Crystal; Space group; Case; Method; Remark; Result
beta-Y2Si2O7; C2/m; +1.5% biaxial strain in the (100) plane; r²SCAN; -; "longest O–X distance (X = first-shell neighbor) 1.639 Å; εzz (z normal to the (100) plane) -1.245 %"
WInO4; P21/c; -2.4% uniaxial strain along [100]; r²SCAN; -; "longest O–X distance (X = first-shell neighbor) 2.167 Å; ⟨ε⊥⟩ 0.822 %"
Ge1 O4 Ti1; Cmmm; P = 5 GPa; r²SCAN; -; "longest O–X distance (X = first-shell neighbor) 1.970 Å; volume strain εV -1.983 %"
Ba2 La1 O6 Ta1; C2/m; (001) plane strained biaxially by -3%; r²SCAN; -; "longest O–X distance (X = first-shell neighbor) 2.000 Å; εzz (z normal to the (001) plane) 3.145 %"
Ag2ZnSiO4; Pc; +1% uniaxial strain along [001]; HSE; -; "longest O–X distance (X = first-shell neighbor) 1.642 Å; ⟨ε⊥⟩ -0.397 %"
As2 Fe1 O1; Pmc21; -; r2SCAN+D3(BJ); -; longest O–X distance (X = first-shell neighbor) 1.927 Å
copper selenite (CuSeO3); P-1; P = 6 GPa; r2SCAN+D3(BJ); not the ground state; "longest O–X distance (X = first-shell neighbor) 2.003 Å; volume strain εV -15.01 %"
tin niobate (SnNb2O6); C2/c; -3.6% [100] uniaxial strain; r²SCAN; -; "longest O–X distance (X = first-shell neighbor) 2.236 Å; ⟨ε⊥⟩ 0.954 %"
YZr4O9; P1; at 7.5 GPa; r²SCAN; -; "longest O–X distance (X = first-shell neighbor) 2.696 Å; volume strain εV -3.448 %"
tellurium dioxide (TeO2); Fdd2; -1% [010] uniaxial strain; HSE; -; "longest O–X distance (X = first-shell neighbor) 2.106 Å; ⟨ε⊥⟩ 0.412 %"
gallium niobate (GaNbO4); C2/m; (001) plane strained biaxially by +0.75%; r²SCAN; -; "longest O–X distance (X = first-shell neighbor) 2.193 Å; εzz (z normal to the (001) plane) -0.524 %"
Cl4 Mo1 O1 Tl1; C2; (100) plane strained biaxially by +1.5%; r2SCAN+rVV10; -; "longest O–X distance (X = first-shell neighbor) 1.684 Å; εzz (z normal to the (100) plane) -1.593 %"
ordered Mg0.5Zn0.5O; Pmmn; (100) plane strained biaxially by +0.75%; r²SCAN; -; "longest O–X distance (X = first-shell neighbor) 2.154 Å; εzz (z normal to the (100) plane) -0.474 %"
sulfur trioxide (SO3); P21/c; (001) plane strained biaxially by +2.25%; r2SCAN+D3(BJ); -; "longest O–X distance (X = first-shell neighbor) 1.633 Å; εzz (z normal to the (001) plane) -1.223 %"
Mn1 O3 Sr2; Immm; -1% [010] uniaxial strain; r²SCAN; -; "longest O–X distance (X = first-shell neighbor) 1.962 Å; ⟨ε⊥⟩ 0.268 %"
orthorhombic tridymite (silica); C2221; (001) plane strained biaxially by +1%; HSE; -; longest O–X distance (X = first-shell neighbor) 1.610 Å
ordered W0.5Mo0.5O2; Cmmm; -0.75% [001] uniaxial strain; r²SCAN; -; "longest O–X distance (X = first-shell neighbor) 2.048 Å; ⟨ε⊥⟩ 0.159 %"
Ba2 La1 O6 Ru1; P-1; -; HSE; not the ground state; longest O–X distance (X = first-shell neighbor) 1.948 Å
brookite (titanium dioxide); -; +1.6% [001] uniaxial strain; r²SCAN; -; "longest O–X distance (X = first-shell neighbor) 2.082 Å; ⟨ε⊥⟩ -0.475 %"
Ba2 O5 W1; Pnma; +1% [001] uniaxial strain; r²SCAN; -; "longest O–X distance (X = first-shell neighbor) 2.086 Å; ⟨ε⊥⟩ -0.297 %"
Mg3ZnO4; C2/m; -1.6% biaxial strain in the (010) plane; r²SCAN; -; "longest O–X distance (X = first-shell neighbor) 2.131 Å; εzz (z normal to the (010) plane) 0.881 %"
magnesium orthovanadate (Mg3V2O8); Cmce; (100) plane strained biaxially by +0.5%; r²SCAN; -; "longest O–X distance (X = first-shell neighbor) 1.796 Å; εzz (z normal to the (100) plane) -0.336 %"
Ag3AlGa2O6; C2/m; +1% uniaxial strain along [001]; r²SCAN; -; "longest O–X distance (X = first-shell neighbor) 2.112 Å; ⟨ε⊥⟩ -0.389 %"
Bi1 Cu1 O4; Cmmm; (001) plane strained biaxially by -0.5%; r²SCAN; -; "longest O–X distance (X = first-shell neighbor) 2.342 Å; εzz (z normal to the (001) plane) 0.416 %"